Within DFT (LDA), MoTi3Si4C8 (space group R3m) (P = 3 GPa) is found to have an electronic density of states near the Fermi level (within about 0.4 eV) of 0.237 states/eV per atom.
Within PET-OMAD-S (machine-learned potential), Co6Nb7 (space group R-3m) is found to have a cell volume per atom of 13.8 Å³ per atom.
ordered CdSe0.125Te0.875 (space group Pmm2) was studied in MACE-MPA-0 (machine-learned potential), where its cell volume per atom equals 35.9 Å³ per atom.
Within BEEF-vdW, Sn2AuSrGe (space group I4mm) is found to have an enthalpy of formation of -0.37 eV/atom.
Pb3SeTe2 (space group Cmmm) (at 2 GPa) was studied in TASK, where its electronic density of states near the Fermi level (within about 0.2 eV) equals 0.298 states/eV per atom.
Within hybrid DFT (HSE06), SnCr2Ag2S6 (space group C2) is found to have a theoretical energy band gap of 1.93 eV.
Within DFT (r2SCAN), Ir7Hg (space group Fm-3m) (on the lattice of Ir7In) is found to have a Hill shear modulus of 166.2 GPa, a Young's modulus (Voigt–Reuss–Hill average) of 428.6 GPa, a C11 of 505.2 GPa, a C12 of 255.5 GPa, a C44 of 201.4 GPa and a Voigt-Reuss-Hill Poisson ratio ν_VRH of 0.289.
Within DFT-PBEsol, GdKS2 (space group R-3m) is found to have a net magnetization of 1.75 μB per atom.